First-principles data

* (010) Cd₂PbSe₃ surface [C2/c, #15], 12.3 Å film: LDA calculated bandgap 0.6 eV
* (100) Ag₂H₂F₅ surface [Immm, #71], 5.3 Å film: r2SCAN calculated bandgap 0.0 eV
* La₂SeF₂Cl₂ [R3̄m, #166], 2D form, 1 layer: HISS calculated bandgap 4.2 eV
* La6ZnIn5 [Cmmm], (010) surface, 16.4 Å film: PBEsol calculated bandgap 0.0 eV